Formula	Symmetry	Case	Functional	Remark	Result
niobium disilicide	P6<sub>2</sub>22, hexagonal	suspended 0.58 nm diameter [10-10]-oriented nanowire, 15 atoms/cell, cell formula Nb<sub>5</sub>Si<sub>10</sub>, 300 K, I ∥ wire axis	PBEsol + non-self-consistent spin-orbit coupling on rescaled r2SCAN geometries	not checked against measurements; partly reconstructed from the ideal cut	conductance in the ballistic limit 0.988 G₀; specific ballistic conductance G<sub>b</sub>/A 0.293 ×10¹⁵ S/m²; conductance per unit cross section relative to bulk in the ballistic limit 0.838; fraction of bulk conductivity at the same constant scattering time 0.369
tantalum(III) nitride	Fm-3m, cubic	suspended 0.61 nm diameter [100]-oriented nanowire, 12 atoms/cell, cell formula Ta<sub>6</sub>N<sub>6</sub>, 300 K, I ∥ wire axis	PBEsol on rescaled r2SCAN geometries	not checked against measurements; partly reconstructed from the ideal cut	conductance in the ballistic limit 4.18 G₀; specific ballistic conductance G<sub>b</sub>/A 1.13 ×10¹⁵ S/m²; conductance per unit cross section relative to bulk in the ballistic limit 0.752; fraction of bulk conductivity at the same constant scattering time 0.636
dinickel silicide	Pnma, orthorhombic	suspended 0.81 nm diameter [100]-oriented nanowire, 24 atoms/cell, cell formula Ni<sub>16</sub>Si<sub>8</sub>, 300 K, I ∥ wire axis	RPBE on rescaled r2SCAN geometries	not checked against measurements; partly reconstructed from the ideal cut; very sensitive to the Fermi level	conductance in the ballistic limit 2.51 G₀; specific ballistic conductance G<sub>b</sub>/A 0.361 ×10¹⁵ S/m²; conductance per unit cross section relative to bulk in the ballistic limit 0.548; fraction of bulk conductivity at the same constant scattering time 0.307
triniobium aluminide	Pm-3n, cubic	suspended 1.02 nm diameter [100]-oriented nanowire, 24 atoms/cell, cell formula Al<sub>6</sub>Nb<sub>18</sub>, 300 K, I ∥ wire axis	RPBE on rescaled r2SCAN geometries	not checked against measurements	ballistic quantum conductance at ΔE<sub>F</sub> = -0.2 eV 3.35 G₀; ballistic quantum conductance at ΔE<sub>F</sub> = -0.1 eV 3.50 G₀; ballistic quantum conductance at ΔE<sub>F</sub> = +0.1 eV 3.87 G₀; ballistic quantum conductance at ΔE<sub>F</sub> = +0.2 eV 3.27 G₀
Al<sub>3</sub>Ru<sub>2</sub>	I4/mmm, tetragonal	suspended 1.34 nm diameter [100]-oriented nanowire, 32 atoms/cell, cell formula Al<sub>19</sub>Ru<sub>13</sub>, 300 K, I ∥ wire axis	RPBE on rescaled r2SCAN geometries	not checked against measurements; its moments gain little, and may vanish with more k-points; another spin state competes	conductance in the ballistic limit 11.5 G₀; specific ballistic conductance G<sub>b</sub>/A 0.618 ×10¹⁵ S/m²; conductance per unit cross section relative to bulk in the ballistic limit 1.29; fraction of bulk conductivity at the same constant scattering time 0.996; relative contribution of the majority spin channel to the total ballistic conductance 51 %
Al3Ir	P63/mmc	free-standing 0.43 nm diameter [2-1-10] nanowire, 4 atoms per repeat, as Al3Ir, 300 K, current along the wire	r²SCAN	not checked against measurements; magnetic here, unlike the bulk, perhaps spuriously; another spin state competes	conductance in the ballistic limit 1.52 G₀; specific ballistic conductance G<sub>b</sub>/A 0.822 ×10¹⁵ S/m²; conductance per unit cross section relative to bulk in the ballistic limit 3.50; fraction of bulk conductivity at the same constant scattering time 5.47; percentage of ballistic conductance from the spin channel that dominates transport 66 %
AlSc	Pm-3m, cubic	suspended 1.52 nm diameter [100]-oriented nanowire, 32 atoms/cell, cell formula Al<sub>16</sub>Sc<sub>16</sub>, 300 K, I ∥ wire axis	PBEsol on rescaled r2SCAN geometries	not checked against measurements	ballistic quantum conductance at ΔE<sub>F</sub> = -0.2 eV 8.65 G₀; ballistic quantum conductance at ΔE<sub>F</sub> = -0.1 eV 10.4 G₀; ballistic quantum conductance at ΔE<sub>F</sub> = +0.1 eV 9.45 G₀; ballistic quantum conductance at ΔE<sub>F</sub> = +0.2 eV 10.3 G₀
rhenium	P6<sub>3</sub>/mmc, hexagonal	suspended 0.97 nm diameter [2-1-10]-oriented nanowire, 14 atoms/cell, 300 K, I ∥ wire axis	PBEsol + non-self-consistent spin-orbit coupling on rescaled r2SCAN geometries	not checked against measurements	conductance in the ballistic limit 11.9 G₀; specific ballistic conductance G<sub>b</sub>/A 1.25 ×10¹⁵ S/m²; conductance per unit cross section relative to bulk in the ballistic limit 1.28; fraction of bulk conductivity at the same constant scattering time 1.22
zirconium disilicide	Cmcm, orthorhombic	suspended 0.59 nm diameter [100]-oriented nanowire, 6 atoms/cell, cell formula Zr<sub>2</sub>Si<sub>4</sub>, 300 K, I ∥ wire axis	r²SCAN	not checked against measurements; magnetic here, unlike the bulk, perhaps spuriously	ballistic quantum conductance at ΔE<sub>F</sub> = -0.2 eV 4.08 G₀; ballistic quantum conductance at ΔE<sub>F</sub> = -0.1 eV 1.93 G₀; ballistic quantum conductance at ΔE<sub>F</sub> = +0.1 eV 2.11 G₀; ballistic quantum conductance at ΔE<sub>F</sub> = +0.2 eV 1.09 G₀
PdSi	Pnma	free-standing 0.61 nm diameter [001] nanowire, 12 atoms per repeat, as Pd6Si6, 300 K, current along the wire	PBEsol + non-self-consistent spin-orbit coupling on rescaled r2SCAN geometries	not checked against measurements	conductance in the ballistic limit 1.06 G₀; specific ballistic conductance G<sub>b</sub>/A 0.287 ×10¹⁵ S/m²; conductance per unit cross section relative to bulk in the ballistic limit 0.621; fraction of bulk conductivity at the same constant scattering time 0.167
vanadium disilicide	P6<sub>2</sub>22, hexagonal	suspended 0.61 nm diameter [0001]-oriented nanowire, 15 atoms/cell, cell formula V<sub>5</sub>Si<sub>10</sub>, 300 K, I ∥ wire axis	PBEsol on rescaled r2SCAN geometries	not checked against measurements; partly reconstructed from the ideal cut; functionals differ widely on its moments; its moments gain little, and may vanish with more k-points	ballistic quantum conductance at ΔE<sub>F</sub> = -0.2 eV 1.42 G₀; ballistic quantum conductance at ΔE<sub>F</sub> = -0.1 eV 1.63 G₀; ballistic quantum conductance at ΔE<sub>F</sub> = +0.1 eV 1.73 G₀; ballistic quantum conductance at ΔE<sub>F</sub> = +0.2 eV 1.82 G₀
HfAl<sub>3</sub>	I4/mmm, tetragonal	suspended 1.05 nm diameter [100]-oriented nanowire, D0_22, 20-atom repeat unit (Al<sub>15</sub>Hf<sub>5</sub>), T = 300 K, axial transport	r²SCAN	not checked against measurements; partly reconstructed from the ideal cut	conductance in the ballistic limit 7.03 G₀; specific ballistic conductance G<sub>b</sub>/A 0.628 ×10¹⁵ S/m²; conductance per unit cross section relative to bulk in the ballistic limit 1.21; fraction of bulk conductivity at the same constant scattering time 0.804